Formula & Space group & System & Theory & Formation energy [eV/atom] & measured \\
\hline
SnInF$_{3}$ & Cm & - & rev-vdW-DF2 & -2.10 & - \\
Sc3In2Se4 & P-3m1 & - & r²SCAN+rVV10 & -1.40 & - \\
TlZnMoO4(OH) & Pna21 & - & r²SCAN+rVV10 & -1.65 & - \\
Li6BaPd2 & P6/mmm & - & r2SCAN & -0.18 & - \\
OsLu$_{2}$Cl$_{2}$ & R$\bar{3}$m & nonmagnetic calculation & vdW-DF3-opt2 & -1.24 & - \\
PbGaO$_{4}$B & Pnma & - & r2SCAN & -2.09 & - \\
HfGeTe & P4/nmm & - & r2SCAN & -0.77 & - \\
scheelite WCaO$_{4}$ & - & - & r²SCAN+rVV10 & -2.91 & formation enthalpy = -1645.2 kJ/mol, or -2.8418 eV/atom (single crystal, 298 K) \\
LiLuO2 & R-3m & - & r2SCAN & -3.11 & - \\
AuTcSc$_{2}$ & Fm$\bar{3}$m & - & r2SCAN & -0.54 & - \\
GaCuTi & P$\bar{6}$m2 & - & r2SCAN & -0.37 & - \\
Pt$_{2}$SrGe$_{2}$ & I4/mmm & - & r2SCAN & -0.79 & - \\
PbBaCl$_{2}$F$_{2}$ & P4mm & - & r²SCAN+rVV10 & -2.89 & - \\
PdCd$_{4}$S$_{4}$ & P$\bar{4}$3m & - & r2SCAN & -0.53 & - \\
Zr2N2ICl & R3m & - & r²SCAN+rVV10 & -1.92 & - \\
NbTaNF$_{7}$ & P2$_{1}$ & - & r²SCAN+D4 & -3.04 & - \\